Computed values

Calculations on Ni4YAs2 (space group P4_2/mnm) (double counting: fixed, kelvin: 600) with PBEsol+DMFT at 600 K with a fixed double counting yield a minimum of the magnetic-ion character at the VBM and at the CBM (DMFT, 0 if gapless or if the gap is set by a wide band) of 0.0 %.
Calculations on RuOCl3 (space group P42/mnm) (double counting: following, kelvin: 600) with PBEsol+DMFT at 600 K yield a minimum of the magnetic-ion character at the VBM and at the CBM (DMFT, 0 if gapless or if the gap is set by a wide band) of 0.0 %.